Computed values

Compound & System & Method & Remark & Result \\
\hline
L21 ScCu$_{2}$In & (001) surface orientation, in-plane transport direction orthogonal to [110], no grain boundaries, purely diffuse surface scattering & r²SCAN + a Boltzmann size-effect model & not checked against measurements; its bulk resistivity comes from a calculation that missed its lab check & electrical resistivity as a 5 nm thin film at 295 K 24.0 μΩ·cm; electrical resistivity as a 10 nm thin film at 295 K 19.2 μΩ·cm; electrical resistivity as a 20 nm thin film at 295 K 16.6 μΩ·cm \\
amorphous Si2N2O & reaction Si-N + H2O → Si-OH + H-N of one molecule with one Si-N bond, lowest found in a search over such bonds & r²SCAN+rVV10 & this method missed its lab check on reaction energies; a learned potential made the glass & energy of the product minus that of the free molecule plus the empty glass -1.98 eV \\
amorphous Si4O5N2 & one NO molecule & transition-state theory on r²SCAN+rVV10 & not checked against measurements; a learned potential made the glass; the search can miss sites where the gas takes an electron or reacts; uncertain by an order of magnitude or more; a real film may be far more permeable & log10 of the permeation coefficient in mol/(m·s·Pa) (low-pressure limit, 25 °C, median of 5 cells) -37.4; log10 of the permeation coefficient in mol/(m·s·Pa) (low-pressure limit, 200 °C, median of 5 cells) -29.3; log10 of the permeation coefficient in mol/(m·s·Pa) (low-pressure limit, 400 °C, median of 5 cells) -25.2; log10 of the permeation coefficient in mol/(m·s·Pa) (low-pressure limit, 900 °C, median of 5 cells) -20.9 \\
an adlayer of CH3C on Co(0001) & 0.85 nm² cell & rev-vdW-DF2 & not checked against measurements; a forced packing, past saturation & mean energy of formation per adsorbate from CH$_{4}$(g) and H$_{2}$(g) at 11.8 per nm² 2.04 eV; mean energy of formation per adsorbate from CH$_{4}$(g) and H$_{2}$(g) at 12.9 per nm² 2.56 eV \\